First-principles data

According to GGA-PBEsol, a (0001) film of CaAu3Zn3 (about 10 Å thick (on the ordered crystal's own axes), with Ba for the outermost Ca) has a density of states within about 0.2 eV of the Fermi level of 0.361 states/eV per atom.

According to AM05, Sn3AuSb [P1] has a density of states within about 0.4 eV of the Fermi level of 0.450 states/eV per atom.

According to r2SCAN+SOC, Sn3AgHf5 [P6_3/mcm] has a density of states within about 0.4 eV of the Fermi level of 0.647 states/eV per atom.

At the GGA-PBEsol level, a zirconium substitutional on strontium in cubic perovskite FeSrO3 [Pm-3m] (12.5% Zr-doped) (remark: doubtful) shows a spin polarisation near the Fermi level of -38.15 %.

At the r²SCAN level, Cd substituting for Al in MgLaPt4Al2 [R-3m] (1 in 8) shows a lattice constant a of 4.320 Å, a lattice constant c of 26.83 Å, a mean distance from the doped site to its 10 nearest neighbours of 2.901 Å and a change in volume per atom of 1.107 %.

At the HSE level, Zn2Cd3MgO6 [Cm] shows a calculated widest gap near the Fermi level of 1.818 eV and a calculated gap between filled and empty levels of 1.818 eV.

According to GGA-PBEsol, a (11-20)-oriented surface of corundum-type In2O3 [R-3c] (8.3 Å thick film) has an ionization energy of 6.6 eV. Experimentally, In2O3 (Ia-3) has an ionisation energy of 8.15 eV.

According to PET-OMat-S (machine-learned potential), a (110)-oriented surface of Cu4PtRh [P4/mmm] (7.7 Å thick film) has a surface energy of 1.8 J/m².